Calculated properties

| crystal | symmetry | functional | formation energy [eV per atom] |
|---|---|---|---|
| Al₂RhFe | P4/nmm, tetragonal | r2SCAN meta-GGA | -0.66 |